First-principles data

Q: What does r²SCAN with spin–orbit coupling give for Ni5Pt6Zn (Immm)?
A: The MAE density is 1.49 MJ/m³, the magnetocrystalline anisotropy energy is 0.30 meV per magnetic atom, the anisotropy field Ba is 8.0 T, the κ (magnetic hardness) is 2.93 and the upper bound on (BH)_max is 44 kJ/m³.

Task: estimate the HSE06 with spin–orbit coupling result for AsSe2Te (P1).
Answer: intrinsic electrical conductivity in the most conductive direction divided by the relaxation time at 600 K 1.9e-05 ×10¹⁸ per Ω m s, relaxation-time-normalized conductivity at 600 K (undoped, second-highest principal value) 1.2e-05 ×10¹⁸ per Ω m s and undoped electrical conductivity normalised by relaxation time τ (third principal axis, 600 K) 5.3e-06 ×10¹⁸ per Ω m s